{"formula": "Zn substituting for Al near the a-Al₂O₃/a-In₃GaZn₂O₈ interface", "case": "at a depth of 0.7 Å in amorphous Al₂O₃ from interface 2, 5-fold coordinated by O", "xc": "r²SCAN", "remark": "one site in one model; shallow levels aren't counted", "stable charge state across the a-In₃GaZn₂O₈ band gap [e]": -1}
{"formula": "gaseous NiBr(NH2)", "case": "name: amidobromonickel", "xc": "binary-encounter-Bethe (BEB) theory on G0W0 levels//ωB97X-D3(BJ)", "remark": "not checked against measurements", "total electron ionization cross section at 70 eV [Å²]": 10.2, "total electron ionization cross section at 100 eV [Å²]": 10.1, "total electron ionization cross section at 200 eV [Å²]": 8.52, "total electron ionization cross section at 500 eV [Å²]": 5.40, "total electron ionization cross section at 1000 eV [Å²]": 3.41}
{"formula": "ligand exchange Co(acac)2 + SiCl₄ → Co(acac)Cl + SiCl₃OC(CH₃)(CHC(CH₃)(O)) in the gas phase", "case": "acac: acetylacetonate", "xc": "transition-state theory with Eckart tunneling on ωB97M-V//ωB97X-D3(BJ)", "remark": "not checked against measurements", "log10 per-collision reaction probability (HPL, 100 °C)": -9.2, "log10 per-collision reaction probability (HPL, 200 °C)": -8.4, "log10 per-collision reaction probability (HPL, 300 °C)": -7.9, "log10 per-collision reaction probability (HPL, 400 °C)": -7.6}
{"formula": "zinc blende gallium phosphide", "sg": "F-43m, no. 216", "case": "Si incorporated on the Ga sublattice neighboring Te incorporated on the P sublattice, ground-state structure at each charge state q", "xc": "r²SCAN", "remark": "not checked against measurements", "Ω_rel at q = 0 [Å^3]": 13.0, "dE_f/dε for biaxial strain in the (001) plane, tension positive, q = 0 [meV/%]": -82, "strain derivative of the defect formation energy for uniaxial stress along [110] (tensile strain positive), charge state 0, minimum over defect orientations [meV/%]": -54, "highest slope of formation energy vs. tensile strain among defect orientations, uniaxial stress along [110], charge 0 [meV/%]": -26}